Simulation summary

Compound  Case  Theory  Remark  E$_{kin}$,proj(t = 63.2 fs) [eV]  E$_{kin}$,proj(t = 81.3 fs) [eV]  E$_{kin}$,proj(t = 201.2 fs) [eV]  E$_{kin}$,proj(t = 363.2 fs) [eV]  E$_{kin}$,proj(t = 459.2 fs) [eV]  E$_{kin}$,proj(t = 579.2 fs) [eV]
(100)-oriented Si slab with a 2×1 reconstruction and every dimer atom singly terminated by Cl  one impact of a neutral 25 eV Xe atom, polar angle 0°, aim 0.1 Å from highest Si, trajectory clearing Cl at 1.9 Å above the top by 0.75 Å and Si at the top by 0.10 Å, T$_{slab}$ = 0 K, depth origin at the host's highest atom, positive downward  r2SCAN molecular dynamics  one trajectory, not a mean  8.70  7.55  0.07  2.19  2.82  2.85